Calculated properties

Formula  Symmetry  System  Method  Remark  Result
amorphous indium-zinc oxide (1:3 In:Zn)  -  Zn atom (bonded to 4 O; 3.73 Å from the defect) at an O vacancy holding one H (charge -1; as H on metal; the missing O was bonded to 1 In and 3 Zn; nearest metals Zn at 1.9 Å, Zn at 2.1 Å, Zn at 2.1 Å, In at 2.2 Å and Zn at 3.1 Å)  DFT-r2SCAN  such values missed their lab check; a learned potential made the glass; it may ionize in a larger cell; metals trap two of the electrons, and in HSE06 such forms are almost never as stable as charge +1  quadrupole coupling C_Q of ⁶⁷Zn 18.5 MHz; field-gradient asymmetry η 0.80
cubic ordered ZnSe0.25S0.75  #215  point defect H_S, an ordered alloy  G0W0 from r2SCAN + r2SCAN relaxation energies  the host's gap may be too narrow; not converged with the cell's size; not checked against measurements  transition level above valence band (+1/-1) 2.48 eV
bixbyite indium oxide  -  Ti_In–N_O center, charge +1, spin 1/2, on the In site with 6 O at a mean 2.19 Å, about C1 symmetry, nucleus: Ti with 5 O at 1.90 to 2.19 Å and 1 N at 2.02 Å, part of the defect, 2.02 Å from the atom with the most spin  DFT-HSE06  transition-metal guests' couplings missed their lab check; this charge is never the stable one  isotropic ⁴⁷Ti hyperfine coupling a 5.21 MHz; axial ⁴⁷Ti hyperfine coupling b (A∥ = a + 2b) 0.13 MHz
hydroxylated (101) face of α-cristobalite SiO2 with 4.9 OH nm⁻² present as single silanols  -  band of the Si-O stretch of OH bonded to Si (mixed with the bend of OH bonded to Si; motion of the slab's own bonds; the lower in wavenumber of 2 such; 2 modes per cell) at the reacting site before the step O-SiMe3* + AlMe2(OiPr) → O-AlMe(OiPr)* + SiMe4 (earlier: SiMe3(NMe2) binds at O-H and loses NMe2 as HNMe2), 1.6 nm² cell  rev-vdW-DF2  not checked against measurements  infrared intensity (per cell, field normal to the surface) 280 km/mol
cubic ordered Ga0.875Al0.125As  #216  point defect Ru_i, an ordered alloy  DFT-r2SCAN  the spin is unsure; a lower state may be missing  unpaired electrons (charge +2) 0.0; unpaired electrons (charge +1) 1; unpaired electrons (charge 0) 2; local moment on the Ru atom (charge +1, in its PAW sphere) 0.79 μB; local moment on the Ru atom (charge 0, in its PAW sphere) 1.49 μB
NiCl2(ads) → NiCl(ads) + Cl(ads) on NiSi2(111) (Si termination, H precoverage 7.8 nm⁻²)  -  1.15 nm² cell  harmonic transition-state theory on optB88-vdW//rev-vdW-DF2  the same calculation in rev-vdW-DF2 missed its lab check on clean surfaces' barriers; an adsorbed state may be short-lived; the layer rearranges into a higher form than its reference, and a lower one may exist  log10 of the backward rate constant in s⁻¹ (300 °C, per site at unit coverages) 4.9
wurtzite aluminum nitride  #186  N_i–N_i center, charge -1, spin 1/2, about C1 symmetry, nucleus: Al with 4 N at 1.82 to 1.90 Å, 4.18 Å from the atom with the most spin  PBEsol on HSE06 geometries  the isotropic part lacks core polarization  isotropic ²⁷Al hyperfine coupling a 8.11 MHz; axial ²⁷Al hyperfine coupling b (A∥ = a + 2b) 1.75 MHz
orthorhombic hafnium oxide  #29  Si_Hf–Al_Hf center, charge 0, spin 1/2, about C1 symmetry, nucleus: Si with 4 O at 1.64 to 1.67 Å, part of the defect, 2.82 Å from the atom with the most spin  r2SCAN on HSE06 geometries  a lower, rearranged state exists; the electron may be partly the host's own  net spin on the atom (in its Voronoi cell) -0.004 electrons
amorphous gallium-zinc oxide (2:1 Ga:Zn)  -  O atom (bonded to 1 Ga and 2 Zn; 3.93 Å from the defect) at interstitial H (charge -1; as H on metal; nearest metals Ga at 1.6 Å, Zn at 2.1 Å, Zn at 2.8 Å, Ga at 2.9 Å and Zn at 3.5 Å)  LAK on r2SCAN geometries  such values missed their lab check; a learned potential made the glass; usually not the lowest form at this charge; includes a lasting rearrangement of the glass  quadrupole coupling C_Q of ¹⁷O 5.12 MHz
hydrogenated amorphous silicon carbide (SiC:H) with 42% H (modelled as Si40C44H60)  -  reaction Si-C + HBr → Si-Br + H-C of one molecule with one Si-C bond, at one 1.88 Å bond picked as typical, with the attacked Si bonded to 4 C, and the leaving C to 2 H and 2 Si at angles of 107°, 108° and 111° to the bond  r2SCAN+rVV10  this method missed its lab check on reaction energies; the glass is a bond-switching model  free energy of reaction (each gas at 1 bar, 25 °C) 2.04 eV; free energy of reaction (each gas at 1 bar, 400 °C) 2.65 eV; free energy of reaction (each gas at 1 bar, 900 °C) 3.44 eV
cubic carbon  #227  H_i–Be_C center, charge 0, spin 1/2, about Cs symmetry, nucleus: C with 4 C at 1.53 to 1.55 Å, 2.42 Å from the atom with the most spin, mean of 2 alike  DD-PBE0 on HSE06 geometries  probably depends on the cell's size  isotropic ¹³C hyperfine coupling a 12.6 MHz; axial ¹³C hyperfine coupling b (A∥ = a + 2b) 4.80 MHz; net spin on the atom (in its Voronoi cell) 0.033 electrons
amorphous oxide with a metal composition of In:Ga:Zn = 1:3:2  -  O atom (bonded to 1 In, 1 Ga and 2 Zn; 3.02 Å from the defect) at interstitial H (charge +1; as a hydroxyl; nearest metals Ga at 2.4 Å, Ga at 2.5 Å, Ga at 2.5 Å, Zn at 2.6 Å and In at 3.1 Å)  DFT-r2SCAN  such values missed their lab check; a learned potential made the glass  quadrupole coupling C_Q of ¹⁷O 2.26 MHz; field-gradient asymmetry η 0.81
decomposition of adsorbed Hf(HCl)(NH)Cl2 to adsorbed Hf(NH)Cl2 and adsorbed HCl on Hf/N-terminated HfN(100)  -  -  harmonic transition-state theory on r2SCAN+rVV10//rev-vdW-DF2  the same calculation in rev-vdW-DF2 missed its lab check on barriers; freeing the products takes more than this barrier; a reactant or product has no intact minimum; further bonds break past the saddle  log10 of the forward rate constant in s⁻¹ (200 °C) 10.9; log10 of the forward rate constant in s⁻¹ (300 °C) 11.2; log10 of the forward rate constant in s⁻¹ (400 °C) 11.4
Ir(111), with a quarter layer of O in fcc hollows (2×2)  -  band of the antisymmetric deformation of CH3 bonded to Pt (6 modes per cell) at the reacting site after the step Pt(MeCp)Me3 → C9H15Pt* + H* (Pt(MeCp)Me3 dissociates at a C-H bond of the ring's methyl), 1.0 nm² cell  r2SCAN+rVV10  such values missed their lab check in r2SCAN+rVV10; the product may have lower forms  harmonic wavenumber (intensity-weighted mean) 1453 cm-1; harmonic wavenumber with D in place of H 1056 cm-1
short-circuited capacitor of (100)-oriented tetragonal Hf0.5Zr0.5O2 (space group P42/nmc) with (001)-oriented nickel electrodes  -  8 cation planes thick, ordered alloy, clamped to the polar phase's lattice, pseudocubic indices, fourfold axis in the plane along the polar phase's long axis, fcc Ni strained to fit the film, abrupt single-domain model, at the wider of its two interfaces  r2SCAN+rVV10  not checked against measurements  distance from the film's outermost cations to the electrode's first plane 2.59 Å; buckling of the electrode's first plane 0.25 Å; Bader charge of the nearer half of the electrode 0.97 e/nm²; mean magnetic moment in the electrode's first plane 0.74 μB; mean Bader charge of the film's outermost O -1.25 e; greatest height of the film's O beyond its outermost cations 1.08 Å
amorphous InGaZnO4 (cooled at 270 K/ps)  -  Zn atom (bonded to 4 O and 1 H; to 5 O without the defect; 1.79 Å from the defect) at an O vacancy with one H 2.3 Å away (charge -1; as H on metal; the missing O was bonded to 2 In and 2 Zn; the metals nearest to the vacant site are Zn at 1.6 Å, In at 1.8 Å, Zn at 1.9 Å, In at 2.3 Å and Ga at 3.4 Å)  DFT-r2SCAN  such values missed their lab check; a learned potential made the glass; it may ionize in a larger cell; metals trap two of the electrons, and in HSE06 such forms are almost never as stable as charge +1  quadrupole coupling C_Q of ⁶⁷Zn -7.8 MHz; field-gradient asymmetry η 0.83